monoclinic ordered ZnGeAs0.5P1.5 (space group C2, monoclinic) | ensemble Monte Carlo (on r2SCAN's valleys corrected by HSE06) | electron drift velocity reduction from E_peak to 2E_peak 6 % | peak electron drift velocity 0.718 10⁷ cm/s | field required for 90% of maximum electron velocity 39 kV/cm | μe along the field (Monte Carlo) 600 cm² V⁻¹ s⁻¹ | mean electron energy ⟨E⟩ (F = 100 kV/cm) 0.174 eV | mean electron velocity over the first 50 nm of travel (E = 100 kV/cm) 0.84 10⁷ cm/s